Calculated properties

With HSE06, we obtain for the V(Ga)–P(N) pair in GaN (gallium nitride) (M_tot = 1 μ_B at q = 0, M_tot = 0 μ_B at q = -1) (remark: the same atoms are lower as another defect; it has rearranged away from the named sites; one charge would lose its carrier to a band; such values missed their lab check) a Franck–Condon shift d_FC in charge state 0, from the geometry of charge state -1 of 2.23 eV.

With HSE06, we obtain for Pd on Pb's site in galena (PbS) (space group Fm-3m) (remark: a further charge may be stable; this method missed its lab check) a max. stable charge state q of 0.00 e and a lowest stable charge state of -2 e.

With HSE06 on r²SCAN geometries, we obtain for an In atom (neighbours O at 2.12, 2.15, 2.16, 2.18 and 2.23 Å; nearest metal Zn at 3.01 Å; 4.53 Å from the defect) at an O vacancy holding one H (charge 0; as H on metal; the missing O was bonded to 1 In and 2 Zn; nearest metals Zn at 1.6 Å, In at 2.1 Å, Zn at 2.3 Å, In at 2.9 Å and Zn at 3.4 Å) in amorphous In-Zn mixed oxide with a molar In-to-Zn ratio of 1:1 (remark: a learned potential made the glass; this form is never the stable one in HSE06) a s-channel spin population in the atom's projector augmented-wave sphere of 0.003 electrons, a p component of the local spin magnetization in the PAW sphere of 0.004 electrons and a d spin density integrated over the atom's PAW sphere of 0.001 electrons.

With r2SCAN, we obtain for an O atom (bonded to 2 In and 1 Ga; 2.75 Å from the defect) at interstitial H (charge -1; as H on metal; nearest metals In at 1.8 Å, Zn at 1.9 Å, Ga at 2.3 Å, In at 2.6 Å and In at 3.5 Å) in amorphous mixed oxide of indium, gallium and zinc in the atomic proportions 2:3:1 (remark: such values missed their lab check; a learned potential made the glass; usually not the lowest form at this charge; includes a lasting rearrangement of the glass) an electric quadrupole coupling constant C_Q of the O-17 nucleus of 3.90 MHz and a quadrupolar asymmetry parameter η_Q of 0.40.

Calculations on CF3C(O)O* on F-precovered Ir(111), 7.8 F nm⁻² (1.03 nm² of surface per periodic cell) with r²SCAN+rVV10//rev-vdW-DF2 (remark: the same calculation in rev-vdW-DF2 missed its lab check on clean surfaces) yield a formation energy relative to H2O(g), CH4(g), HF(g) and H2(g) of 3.59 eV and a change in adsorption energy relative to the clean surface (positive = weaker binding) of -0.25 eV.

With r2SCAN, we obtain for F on O's site next to Mg on Ti's site in rutile TiO2 (space group P42/mnm) (charge -1) (remark: such values missed their lab check) an initial-state O 1s core-level binding energy shift relative to the pristine crystal for an atom 2.1 Å from the defect center of -0.29 eV, an initial-state O 1s BE shift vs. the perfect crystal (avg. of 2 atoms, 2.3 Å from defect center) of -0.21 eV, an initial-state O 1s core-level binding energy shift relative to the pristine crystal for an atom 2.4 Å from the defect center of -0.30 eV, an initial-state O 1s ΔBE referenced to the defect-free host (1 atom, distance to defect center 3.0 Å, algebraic minimum over 2 nonequivalent sites at that distance) of -0.29 eV, an initial-state ΔE_B(O 1s) w.r.t. perfect crystal (avg. of 4 atoms at r = 3.0 Å from defect center, higher-valued of 2 site types at this r) of -0.02 eV and an initial-state O 1s BE shift vs. the perfect crystal (avg. of 2 atoms, 3.6 Å from defect center) of -0.01 eV.

With optB88-vdW//rev-vdW-DF2, we obtain for the reaction SiHI3* → SiHI2* + I* on Ni-terminated δ-Ni2Si(100) (axes b < a < c) precovered with 15.3 Si per nm² (1.05 nm² cell) (remark: not checked against measurements) a surface reaction energy ΔE, each adsorbate in its own cell of -1.10 eV.

With PBEsol on r²SCAN+rVV10 geometries, we obtain for a freestanding (101)-oriented Hf0.5Zr0.5O2 thin film 8 cation layers thick, cut from the ferroelectric orthorhombic Pca2_1 phase (polar along c, Hf and Zr ordered in alternate layers, positive face with 1 adsorbed H2O minus 1 H⁺, negative face with 1 adsorbed H2O plus 1 H⁺, all per 37 Å²) (remark: not checked against measurements; the bare film is only metastable) a H2O uptake energy per cell with respect to the clean slab (negative values favor uptake) of -4.619 eV.

With PBEsol ΔSCF on r²SCAN+rVV10 geometries, we obtain for an N atom (bonded to 2 C and Si, and to W of the surface; one of 3 alike) of intact adsorbed SiH(NMe2)3 on clean (110) surface of tungsten (surface concentration Γ = 0.88 nm⁻²) (remark: its lab check passed, but had no case like this; at best metastable, as a reacted form is lower) a N 1s binding energy (referenced to the Fermi level, calibrated to one measured line) of 399.42 eV.

Calculations on the Ge(Ta) defect in Ta4N3 (space group I4/mmm, #139) (vacancy-ordered rock-salt structure, lowest-energy inequivalent site) with r2SCAN (remark: not checked against measurements; the ideal crystal is unstable in this method) yield a dissolution energy of Ge with elemental bulk Ge and Ta as reference states of 2.33 eV.

With transition-state theory on rev-vdW-DF2//r²SCAN+rVV10, we obtain for the etch step (*N)3Si(NH2) + HF(g) → (*N)2SiF(NH2) + *NH (HF breaking the Si-N back bond) on β-Si3N4(10-10) with a mixed termination of 4.5 NH2 nm⁻² and 4.5 NH nm⁻² (computational cell spanning 1.32 nm² in the surface plane) (remark: r2SCAN+rVV10 missed its lab check on barriers; a higher saddle may lie on the way) a log10 of the rate of passage through the TS in s⁻¹ per free site from the gas-phase reactant at 1 Torr and 250 °C of -5.2, a log10 of the rate of passage through the TS in s⁻¹ per free site from the gas-phase reactant at 1 Torr and 600 °C of -2.0, a common logarithm of the rate coefficient in s⁻¹ for crossing the barrier from the adsorbed state at 25 °C of -14.6, a common logarithm of the rate coefficient in s⁻¹ for crossing the barrier from the adsorbed state at 250 °C of -2.8 and a common logarithm of the rate coefficient in s⁻¹ for crossing the barrier from the adsorbed state at 600 °C of 3.4.

Calculations on a Ga atom (bonded to 5 O at 1.92 to 2.13 Å) in amorphous In-Ga mixed oxide with a molar In-to-Ga ratio of 2:1 (pristine structure from quench run 7) with r2SCAN (remark: such values missed their lab check; a learned potential made the glass) yield a ⁷¹Ga NMR quadrupolar coupling parameter C_Q of 21.8 MHz and a quadrupolar asymmetry parameter η_Q of 0.39.

With HSE06 ΔSCF on r²SCAN+rVV10 geometries, we obtain for a Hf atom (in C6H18HfN3; bonded to 3 N, and to 3 O of the surface) of the adsorbed product of the step O-H* + Hf(NMe2)4 → O-Hf(NMe2)3* + HNMe2 on hydroxylated monoclinic ZrO2(001) surface (7.5 bridging OH/nm²) (surface concentration Γ = 0.93 nm⁻²) (remark: not checked against measurements; the product may have lower forms; less sure for a transition metal in a compound) a Hf 4f7/2 binding energy shift relative to Hf bonded to 4 N in gas-phase Hf(NMe2)4 of 0.22 eV.

Calculations on the Mg(i) defect in stibnite antimony trisulfide (space group Pnma, #62) with HSE06 (remark: a further charge may be stable; a lower state may be missing; this method missed its lab check) yield a max. stable charge state q of 2 e and a lowest stable charge state of 0.00 e.

With r2SCAN, we obtain for a vacant Al site near the interface of Si3N4 on both polar faces of Al0.25Ga0.75N (Al0.25Ga0.75N side of interface 1 (metal face (0001), against Si3N4), 5.8 Å deep, coordinated by 4 N) (remark: one site in one model; not converged with the cell's size; the same calculation in HSE06 missed its lab check) a defect effective U parameter centered on charge state -2 of 0.50 eV.

With r²SCAN ΔSCF, we obtain for the nearest metal to an H on metal at an O vacancy holding one H (charge +1) in amorphous In-Ga-Zn oxide (In:Ga:Zn = 2:1:1) (remark: not checked against measurements; a learned potential made the glass; without the cell's charged background, about 0.2 eV higher per unit of positive charge; some sites include a lasting rearrangement of the glass) an average In 3d binding energy shift for 9 sites occupied by In, with respect to the In average in the defect-free film of 0.14 eV, an In 3d binding energy minus its mean value in the defect-free film (minimum over 9 In sites) of -0.27 eV, a highest indium 3d binding-energy shift among the 9 sites occupied by indium, with that element's mean in the defect-free film taken as zero of 0.35 eV, an average In 3d binding energy of the 6 sites bonded to 4 O and 1 H minus the average for In in the defect-free film of 0.18 eV, an average In 3d binding energy of the 3 sites bonded to 5 O and 1 H minus the average for In in the defect-free film of 0.06 eV and an average Zn 2p binding energy shift for 7 sites occupied by Zn, with respect to the Zn average in the defect-free film of 0.42 eV.